Calculated properties

a-InGaZnO4 cooled at a rate of 270 × 10¹² K/s, O atom (neighbours Zn at 1.92 Å (which has 4 O), Zn at 2.03 Å (4 O), In at 2.09 Å (6 O), In at 2.28 Å (6 O); 1.77 Å from the defect) at an O vacancy (charge +2; the missing O was bonded to 1 In, 1 Ga and 2 Zn; nearest metals Zn at 1.6 Å, In at 2.3 Å, Zn at 2.3 Å, Ga at 2.7 Å and In at 3.4 Å) / r2SCAN ΔSCF (remark: not checked against measurements; a learned potential made the glass; without the cell's charged background, about 0.2 eV higher per unit of positive charge) / O 1s core-level binding energy shift relative to the O average in the defect-free film 0.34 eV
alpha-quartz SiO2 in P3221, vacancy-Al pair (VO–AlSi), charge -1, atom: O with 1 Si at 1.58 Å and 1 Al at 1.74 Å, 1.7 Å from the defect / r2SCAN ΔSCF (remark: such values missed their lab check) / O 1s core-level shift relative to the perfect crystal -2.43 eV / O 1s BE shift due to initial-state effects, relative to the perfect lattice -2.17 eV / final-state term of the O 1s CLS (referenced to the defect-free bulk) -0.26 eV